Calculated properties

ordered Mo0.75W0.25S2 (#44), +1.5% biaxial strain in the (010) plane | PBE+D3(BJ) | maximum first-shell bond length around molybdenum: 2.418 Å | out-of-plane strain normal to (010): -0.488 %
ordered W0.5Mo0.5O3 (#26), +0.5% uniaxial strain along [010] | rVV10 | maximum first-shell bond length around molybdenum: 2.153 Å | mean transverse strain ε_trans: -0.157 %